Calculated properties

When NaBa$_4$CuO$_4$(CO$_3$)$_2$ in No. 121 is calculated with HSE06 hybrid DFT, the theoretical smallest direct gap is 3.54 eV and the theoretical electronic band gap E$_g$ with SOC included is 2.80 eV.
We ran r²SCAN+U on Sr$_2$NiRhO$_6$ in No. 14 and found that its Weiss constant θ is 52 K.